crystal  system  method  remark  result
La-doped tetragonal (P42/nmc) Hf0.5Zr0.5O2 with La on 6.25% of cation sites and compensating vacancies on 1.56% of O sites  lattice-matched to the polar phase's (111) plane under -1% biaxial strain, own minimum-energy orientation, cation disorder from a single Hf15Zr15La2O63 SQS  r2SCAN+rVV10  not checked against measurements; the tetragonal cell is distorted, and is tetragonal only on average  direction-averaged optical permittivity 4.86
gaseous Re(OH)2⁻  anion of: dihydroxorhenium  ωB97M-V//ωB97X-D3(BJ)  -  ground-state 2S + 1 value 5
perovskite SrTiO3 with 1 Y for Ti and 1 interstitial H in 4 formula units  lowest arrangement found, stress-free, space group P1, pseudocubic axes a ≤ b ≤ c  PBEsol on r2SCAN+rVV10 geometries  not checked against measurements  avg. Sr Born effective charge (BEC, aa component) 2.43 e; avg. Sr Born effective charge (BEC, bb component) 2.54 e; site-averaged BEC of Sr along c 2.59 e; avg. Ti Born effective charge (BEC, aa component) 6.54 e; avg. Ti Born effective charge (BEC, bb component) 5.75 e; site-averaged BEC of Ti along c 5.23 e
amorphous InGaZnO4 of low density (5.53 g/cm³)  O atom (bonded to 1 In, 1 Ga and 2 Zn at 1.83 to 2.30 Å), defect-free, quenched sample 6  LAK on r2SCAN geometries  such values missed their lab check; a learned potential made the glass  nuclear quadrupole coupling constant C_Q of ¹⁷O -3.48 MHz